{"formula": "Cs2ZrCl6", "sg": "Fm-3m, no. 225", "xc": "DD-r2SCANH with spin-orbit coupling", "DD-r²SCANH direct–fundamental gap difference E_g,dir − E_g [eV]": 0.00}
{"formula": "Zr2SeS2", "sg": "Cc, no. 9", "xc": "r²SCAN", "theoretical E_g [eV]": 0.00}
{"formula": "CaLa3ON3", "sg": "R3m, no. 160", "xc": "G0W0 from r2SCAN", "lowest direct E_g^QP (G0W0 from r2SCAN) [eV]": 1.86, "E_g,dir − E_g (G0W0 on r2SCAN) [eV]": 0.00}
{"formula": "RbKPtP2", "sg": "Cmcm, no. 63", "xc": "r2SCAN+rVV10", "crystal density [g/cc]": 4.78, "energy relative to competing phases [meV/atom]": 3, "atomisation energy per atom [eV atom⁻¹]": 3.64}
{"formula": "NaPt", "sg": "P63/mmc", "xc": "r²SCAN", "E_form [eV atom⁻¹]": -0.23}
{"formula": "BiInSe3", "sg": "R3m, no. 160", "xc": "r2SCAN+rVV10", "E_form [eV atom⁻¹]": -0.55}
{"formula": "GaAl4Sb5O20", "sg": "Cmmm, no. 65", "xc": "r2SCAN, averaged at 300 K", "⟨m_h*⟩ [m_e]": 1.62}
{"formula": "LuNiOsSi2", "sg": "I-4m2", "xc": "r²SCAN", "crystal density [g/cc]": 10.47, "energy relative to competing phases [meV/atom]": 2, "atomisation energy per atom [eV atom⁻¹]": 6.08, "DOS(E_F) [per eV per atom]": 0.37}
{"formula": "KInF3", "sg": "P-1, no. 2", "xc": "r²SCAN", "maximum phonon frequency ω_max at the Gamma point (no NAC) [cm-1]": 506, "Raman efficiency of the most intense line between 120 and 400 cm⁻¹ [10⁻⁹ per cm and steradian]": 51.9, "combined scattering efficiency of all Raman peaks from 120 to 400 cm⁻¹ (longitudinal optical phonons omitted) [10⁻⁹ per cm and steradian]": 201.8, "area of the most intense Raman band in the 120–400 cm⁻¹ range as a percentage of the full-spectrum area [%]": 16}
{"formula": "LiN2", "sg": "P63/mmc", "xc": "r2SCAN with the coupling to phonons", "linear specific heat coefficient at the r2SCAN level [mJ/(mol K²)]": 2.75}
{"formula": "Zr2BeB3", "sg": "Pmm2", "xc": "r²SCAN", "magnetization M [Bohr magnetons per atom]": 0.00}
{"formula": "Zn3PF3", "sg": "I4mm", "xc": "r2SCAN+rVV10", "mean atomic volume [Å³ per atom]": 15.1}
{"formula": "Bi3SnO7", "sg": "P1", "case": "no spin", "xc": "r2SCAN+rVV10", "E_form [eV atom⁻¹]": -1.46}
{"formula": "MgBeSe2", "sg": "I-42d", "xc": "r2SCAN+rVV10", "static dielectric constant used in the polaron calculation": 7.5}
{"formula": "CsMoO3F", "sg": "Cm, no. 8", "xc": "r²SCAN", "E_form [eV atom⁻¹]": -2.44}
{"formula": "Sc2RuPd", "sg": "Fm-3m", "xc": "GGA-PBEsol", "magnetization M [Bohr magnetons per atom]": 0.00}
{"formula": "Li5AgAs2", "sg": "I-42d, no. 122", "xc": "HSE", "magnetization M [Bohr magnetons per atom]": 0.00}
{"formula": "CdI2-type GeI2", "xc": "r2SCAN+rVV10", "E_exfol [meV/Å²]": 13.4}
{"formula": "Cs2PtP2", "sg": "Cmcm, no. 63", "xc": "r2SCAN+rVV10", "E_form [eV atom⁻¹]": -0.68}
{"formula": "LuCuHgSe3", "sg": "R3m, no. 160", "xc": "GGA-PBE", "mean atomic volume [Å³ per atom]": 25.3}
{"formula": "In2GeSiO6", "sg": "C2", "xc": "r²SCAN", "average electron effective mass [m_e]": 3.25}
{"formula": "Al15AsO24", "sg": "R3", "xc": "r²SCAN", "mean atomic volume [Å³ per atom]": 8.7}
{"formula": "Sr2ScTaO6", "sg": "I4/m", "xc": "r²SCAN", "average electron effective mass [m_e]": 0.74}
{"formula": "Cs2SrCl4", "sg": "I4/mmm, no. 139", "xc": "r2SCAN+rVV10", "E_form [eV atom⁻¹]": -2.47}